First-principles data

Ag5Al4 [#2], -1.5% uniaxial strain along [001]
functional: r²SCAN
cell parameter a: 5.035 angstrom
b-axis lattice constant: 5.032 angstrom
c-axis length: 6.848 angstrom
calculated density: 7.322 g cm⁻³
nearest-neighbor distance averaged over all atoms: 2.713 angstrom
distance from silver to the closest atom in its first coordination shell: 2.704 angstrom

Cs2F5KOSn [#107]
functional: HSE
ΔHf: -2.6 eV/atom

CaPb2Te3 [#71]
functional: mBJ
orientationally averaged effective hole mass (harmonic average): 0.209 mₑ

WTiSn2Se8 [C2/m], +0.5% biaxial strain in the (001) plane
functional: r²SCAN
energy relative to the unstrained structure: 0.239 meV atom⁻¹
avg. in-plane stress (+ = tension): 0.315 GPa

PbVF6 [R-3]
functional: r²SCAN
remark: doubtful: it includes the strain energy of another functional's geometry
ΔHf: -2.9 eV/atom

mixed-valence perovskite AuBr3Cs, -1.6% biaxial strain in the (001) plane
functional: revTPSS
orientationally averaged effective hole mass (harmonic average): 0.148 mₑ
energy relative to the unstrained structure: 2.399 meV atom⁻¹
avg. in-plane stress (+ = tension): -0.697 GPa

Al7Cu2Ni5 [#65]
functional: AM05
remark: doubtful: it includes the strain energy of another functional's geometry
ΔHf: -0.6 eV/atom

La4Ir3Zn [Pmm2], +3% uniaxial strain along [100]
functional: vdW-DF-cx
electronic density of states near the Fermi level (within about 0.2 eV): 0.666 states/eV per atom

Cu5NiPt2 [#47]
functional: PET-OMat-S (machine-learned potential)
B0: 173 GPa

GeNbO4 [#65], +1% biaxial strain in the (001) plane
functional: r²SCAN
atomic volume: 11 Å3/atom

Al6CuIr2Ni [#38]
functional: vdW-DF-C09
calculated VBM–CBM gap: 0.0 eV

CdKN3O6 [#146]
functional: GGA-PBEsol
B0: 32 GPa